r²SCAN gives SrIrGa3 [I4mm] an intensity reflection coefficient at 450 nm of 52 %, an intensity reflection coefficient at 550 nm of 67 %, an intensity reflection coefficient at 633 nm of 71 % and an intensity reflection coefficient at 650 nm of 72 %. r²SCAN gives La2AlSn [No. 11] a DOS(EF) (with SOC) of 0.45 per eV per atom. r²SCAN shifted to the HSE06 gap gives Zn2PaNpO8 [No. 12] a static index of refraction (electronic only) of 2.22, a high-frequency dielectric constant of 4.93, a 589 nm refractive index of 2.33, a long-wavelength birefringence of 0.254, a birefringence value (Δn) at λ = 589 nm of 0.313 and an E_onset (direct absorption, α = 1/μm) of 2.61 eV. r²SCAN+rVV10 gives Cs2Sn2O3 [No. 62] a conduction-band density-of-states effective mass of 5.7 m_0, a Nc at 300 K of 3.4e+20 cm⁻³, a ΔE to next CB of 0.00 eV, a hole effective mass of 3.5 m_0, a m*_DOS,h of 6.9 m_0 and an effective density of states in the valence band at 300 K of 4.5e+20 cm⁻³.